Task: estimate the r2SCAN result for NaZnN in Pmn2_1.
Answer: ΔHf -0.13 eV atom⁻¹

Task: estimate the r2SCAN result for K2NiF4-type Sr2CoO4.
Answer: ΔHf -2.29 eV atom⁻¹

Task: estimate the r2SCAN result for ScVFe4Si4 in Pmc21.
Answer: ΔHf -0.44 eV atom⁻¹

Task: estimate the r2SCAN+rVV10 result for BaC2 in C2/c.
Answer: ΔHf -0.09 eV atom⁻¹
In the lab, BaC2 (I4/mmm) shows a formation enthalpy of -74.9 kJ/mol (298.15 K).

Q: What does r2SCAN+rVV10 give for Na2S in P63/mmc?
A: The ΔHf is -1.19 eV atom⁻¹.
As measured, Na2S (cubic, Fm-3m) has a formation enthalpy of -372 kJ/mol (298 K).

Q: What does r2SCAN give for Na2SnSiO5 in P4/nmm?
A: The ΔHf is -2.29 eV atom⁻¹.

Q: What does r2SCAN+rVV10 give for CsCdSb in P6_3/mmc?
A: The ΔHf is -0.52 eV atom⁻¹.

Task: estimate the r2SCAN result for Sc8HfP in P63/mmc.
Answer: ΔHf -0.26 eV atom⁻¹

Task: estimate the PBE result for Na2CO3 in Pmmn.
Answer: ΔHf -1.75 eV atom⁻¹
When Na2CO3 (C2/m) is measured, the formation enthalpy is -1131 kJ/mol (298 K).

Task: estimate the r2SCAN+rVV10 result for Li4(B12H12)Cl2 in R-3.
Answer: ΔHf -0.55 eV atom⁻¹

Q: What does r2SCAN+U give for BeMnF3 in Pm-3m?
A: The ΔHf is -2.22 eV atom⁻¹.

Q: What does r2SCAN+D4 give for (XeF5)(BF4) in P4/n?
A: The ΔHf is -1.59 eV atom⁻¹.

Q: What does r2SCAN give for BaCo2Al9 in P6/mmm?
A: The ΔHf is -0.42 eV atom⁻¹.

Task: estimate the r2SCAN result for LiCuF4 in P-3.
Answer: ΔHf -2.17 eV atom⁻¹

Q: What does HSEsol give for Tl2HgSiTe4 in I-42m?
A: The ΔHf is -0.26 eV atom⁻¹.

Q: What does r2SCAN give for Ni4BeB in P4/mcc?
A: The ΔHf is -0.27 eV atom⁻¹.